Calculations on NbBr5* dissociation into NbBr4* and Br* on Si-terminated NbSi2(10-12) with 16.9 preadsorbed Nb atoms per nm² (supercell area of 1.53 nm²) with optB88-vdW//rev-vdW-DF2 (remark: the same calculation in rev-vdW-DF2 missed its lab check on clean surfaces' barriers; the surface itself rearranges; a bond is so stretched that an adsorbate may be little more than its pieces; the layer rearranges into a lower form than its reference; an adsorbed state may be short-lived; it may split as it lands; counts from the reactant's rearranged layer; the layer is metastable; only an estimate, as no saddle converged) yield an activation barrier relative to the adsorbed reactant of 0.01 eV. Calculations on NH* → H* + N* on Al-terminated NiAl(100) with rev-vdW-DF2 (remark: this method missed its lab check) yield an activation barrier relative to the adsorbed reactant of 1.59 eV. Calculations on the surface reaction SiH(CH3)3* → SiH(CH3)2* + CH3* on the (110) facet of Mo precovered with 2.3 acac nm⁻² (1.75 nm² cell, acac: acetylacetonate) with optB88-vdW//rev-vdW-DF2 (remark: the same calculation in rev-vdW-DF2 missed its lab check on clean surfaces' barriers; the layer has a lower arrangement that the search missed; only an estimate, as no saddle converged; further bonds break past the saddle) yield an activation barrier relative to the adsorbed reactant of 1.37 eV and a transition-state energy relative to the gas-phase reactant of 0.78 eV. With RPBE//rev-vdW-DF2, we obtain for the reaction CoO(EtCp)* → CoO* + (EtCp)* on Co(0001) (remark: the saddle has no imaginary mode on a rigid slab; the barrier may be far too high, as the path may not begin at the reactant's lowest pose) an activation barrier relative to the adsorbed reactant of 1.68 eV.